First-principles data

Formula; Symmetry; Case; expt.; Functional; Remark; Result
(110)-oriented Sn2TiPb4TeO13 surface; P21, #4; -; -; DFT-r2SCAN; may be polar; surface energy per unit area 0.97 J/m²
1T-tin diselenide; P-3m1, #164; -; smallest direct gap 1.62 eV (CdI2 type, single crystal, 300 K, forbidden direct transitions, optical absorption edge); DFT-HSE06; -; theoretical smallest direct gap 1.63 eV
NiTa2O6 (nickel tantalate); Pbcn, #60; -; NiTa2O6 (P42/mnm): static permittivity 25 (ceramic, microwave frequency); r2SCAN, with HSE06's ε∞; -; static k value 38.9
AlIrGe; F-43m, #216; -; -; DFT-r2SCAN; -; "shear modulus G 27 GPa; tensile modulus 76 GPa"
YBO3 (yttrium borate); P212121, #19; -; -; HSE06+D3; -; theoretical bandgap energy 7.10 eV
ordered Sn0.25Ge0.25Si0.5; Pna21, #33; -; -; DFT-HSE06; -; "300 K lattice thermal conductivity (LTC) along a from the Peierls–Boltzmann equation using HSE06 28.57 W m-1 K-1; lattice thermal conductivity along the b axis at 300 K from the Boltzmann transport equation with HSE06 28.87 W m-1 K-1; component of the lattice thermal conductivity tensor along c at 300 K (DFT-HSE06, BTE) 26.75 W m-1 K-1; phonon mean free path at 50% cumulative lattice thermal conductivity at 300 K (BTE, HSE06) 571.8 nm; average isotopically pure lattice thermal conductivity at 300 K (BTE, HSE06) 30.72 W m-1 K-1; fractional four-phonon scattering rate Γ4/Γ_tot of heat-carrying phonons at 300 K from the HSE06 Boltzmann transport equation (BTE) 6.2 %"
Au3Lu3Sb4; I-43d, #220; -; -; DFT-HSE06; -; theoretical bandgap energy 0.98 eV
Cs2Rb8Cr11Te16; Cm; -; -; Boltzmann equation in r2SCAN; without scattering by spins; "κph anisotropy ratio (max/min, 300 K, r2SCAN-BTE) 2.33; worst-direction phonon thermal conductivity kph at 300 K (Boltzmann transport, r2SCAN) 0.15 W m-1 K-1; Tr(κL)/3 at 300 K from DFT (r2SCAN) and the Boltzmann transport equation 0.26 W m-1 K-1"
ZnCuLuAs2; P2/m, #10; -; -; DFT-r2SCAN; -; bulk modulus K 91 GPa
Cu3TeS2; Imm2, #44; spin-orbit: if heavy; -; Eliashberg theory (on r2SCAN's linear response, with PBEsol's spin-orbit correction); -; "intrinsic coherence length ξ0 (r²SCAN, SOC-corrected where applicable) 157 nm; relative width of the superconducting gap distribution on the Fermi surface in r2SCAN, with any spin-orbit coupling correction 29 %; product λ⟨ω²⟩ of EPC constant and mean square phonon frequency in r2SCAN, with any SOC correction 197 meV²"
ScCoTe; F-43m, #216; compare: mixture; -; DFT (LDA); -; "V_LDA 17.25 Å³/atom; energy of formation ΔEf (DFT-LDA) -0.929 eV/atom"
MoN (molybdenum mononitride); P-6m2, #187; -; -; DFT-PBEsol; -; 300 K nanowire resistivity for a square cross section 8 nm on a side 20.0 μΩ cm
ordered Sn0.5Ge0.5O2; Cmmm, #65; -; -; r2SCAN+rVV10; -; "shear modulus G 118 GPa; tensile modulus 303 GPa"
ordered Rb0.75Na2.25Bi; Pm-3m, #221; -; -; r2SCAN+rVV10; -; "calculated density 4.45 g/cm³; energy relative to competing phases 9 meV per atom; cohesive energy per atom 1.93 eV/atom"
Bi12SnAlGa3Zn6Cs4; R3m, #160; no spin; -; DFT-r2SCAN; -; theoretical smallest direct gap 0.52 eV
IrBa2Cs; Cmcm, #63; -; -; DFT-r2SCAN; -; "degree of current spin polarization (negative when minority-spin dominated) 0.00 %; minimum directional plasma frequency 1.68 eV; highest Drude plasma frequency along any direction 2.33 eV; ρλ figure of merit 37.9 10⁻¹⁶ Ω m²; best-axis ρλ product 30.8 10⁻¹⁶ Ω m²; resistivity times electron mean free path along the axis where the product is largest 59.5 10⁻¹⁶ Ω m²"